| compound | space group | system | functional | remark | result |
|---|---|---|---|---|---|
| LiMnO2 | Fddd | - | PBEsol+DMFT | - | largest lasting magnetic moment of any d shell in the paramagnetic regime 3.871 μB; maximum equal-time d-shell moment 3.951 μB |
| MgTl2SiSe4 | I-42m | - | HLE17 | - | calculated largest eigenvalue gap in the neighborhood of the Fermi level 1.348 eV; calculated HOMO-LUMO energy gap ΔEHL 1.348 eV |
| Y3Au2Zn3 | - | thin film exposing the (010) face, ~10 Å thick, indexed on the ordered crystal's axes, outermost Y replaced by Gd | PBEsol | - | calculated energy gap 0.0 eV |
| MoSi2-type Ti2Pd | I4/mmm | - | r²SCAN | - | D(E) averaged from about 0.4 eV below to about 0.4 eV above EF 0.688 states/eV per atom |
| BaPb3 | R-3m | (0001) surface, 5.7 Å film | HSE12s | - | vacuum work function 2.7 eV |
| Cu8Se | I4/mmm | (100) surface, 15.6 Å slab | optPBE-vdW | doubtful | D(E) averaged from about 0.2 eV below to about 0.2 eV above EF 0.304 states/eV per atom |
| CrRh8 | I4/mmm | (110) surface, 11.3 Å film | PBEsol | - | D(E) averaged from about 0.2 eV below to about 0.2 eV above EF 1.239 states/eV per atom |
| CsGaBr4 | Pnma | (100) surface, 18.2 Å film | MS0 | doubtful: it includes the strain energy of another functional's geometry | specific surface energy 0.1 J/m^2 |